Simulation summary

The He_{i}^0 defect in orthorhombic Cs2ZnS2 (Ibam) (periodic cell with 30 atoms) was studied in DFT-HSE06, where its calculated maximum gap around the Fermi energy equals 3.717 eV and its calculated energy gap between occupied and unoccupied states equals 3.717 eV.

Ba2Bi2Se5 (P-3m1) was studied in TASK, where its calculated maximum gap around the Fermi energy equals 1.312 eV and its calculated energy gap between occupied and unoccupied states equals 1.312 eV.

Within r2SCAN+rVV10, the S_{O} defect (site 2 of 4) in triclinic VP2O7 (P1) (1 of 28 replaced) is found to have a calculated maximum gap around the Fermi energy of 1.638 eV and a calculated energy gap between occupied and unoccupied states of 1.638 eV.

orthorhombic Al6As5Sb (C222) was studied in r2SCAN+D4, where its calculated maximum gap around the Fermi energy equals 1.559 eV and its calculated energy gap between occupied and unoccupied states equals 1.559 eV.